Computed values

| crystal | symmetry | method | remark | energy of mixing ΔE_mix (reference states: Ni2CuSn and Pd2CuSn, both in space group Fm-3m) [meV/atom] |
|---|---|---|---|---|
| NiPdCuSn | F-43m, cubic | WC | doubtful: it includes the strain energy of another functional's geometry | 44.29 |